Formula  Symmetry  Case  Method  Remark  Surface formation energy [J/m2]
ordered Cd$_{0.5}$Zn$_{0.5}$S  Pna2$_{1}$, No. 33  (110) facet, slab thickness = 10.3 Å  DFT (PBEsol)  -  0.70
InGa3BP5  R3m  (11-20) surface, 5.7 Å film  r²SCAN+SOC  doubtful: it includes the strain energy of another functional's geometry  0.66
BaSrBiF$_{2}$  I4mm, No. 107  (100) facet, slab thickness = 4.1 Å  HSE06 hybrid DFT  doubtful: it includes the strain energy of another functional's geometry  0.47
Sc$_{5}$Ga$_{2}$N$_{7}$  C2/m, No. 12  (001) facet, slab thickness = 13.7 Å  HSE06 hybrid DFT  -  2.04
TiVO$_{4}$  Pmma, No. 51  (100) facet, slab thickness = 5.7 Å  SevenNet-0 (machine-learned potential)  -  0.56
CoPS  Pmn2$_{1}$, No. 31  (010) facet, slab thickness = 13.1 Å  DFT (PBEsol)  -  1.72
Fe5Pt4Pd  P2/m  (110) surface, 6.9 Å film  HSE06 hybrid DFT  doubtful: it includes the strain energy of another functional's geometry  1.97
W3Si4  I4/mmm  (100) surface, 6.3 Å film  DFT (PBEsol)  -  3.19